Simulation summary

RbLaSe2 (R-3m)
functional: LDA
reciprocal of the direction-averaged inverse hole effective mass: 0.568 m0

Hf3Pt2NiSi3 (Imm2)
functional: PET-OMat-S (machine-learned potential)
average volume per atom: 17.9 Å3/atom

Cs2WO3 (P-62c)
functional: PBEsol
theoretical smallest valence-to-conduction band gap at the same k-point: 2.213 eV

Li2SrCrO4 (I-42m)
functional: r2SCAN
elastic constant C44: 38.10 GPa
maximum local spin moment: 1.621 μB
ν_VRH: 0.294
speed of sound (longitudinal, polycrystalline): 6.199 km/s
shear sound speed (polycrystalline): 3.349 km/s
Debye temperature from elastic constants: 489.9 K